We ran r2SCAN meta-GGA on CoFe3Sc2 [#166] and found that its unscreened plasma energy of free electrons is 3.65 eV, its lowest plasmon is 9.05 eV, its plasmonic quality −ε1/ε2 at 633 nm is 0.31, its sunlight absorbed by an opaque piece is 40 %, its daylight through a 10 nm film is 23 % and its width of hyperbolic range is 0.00 eV.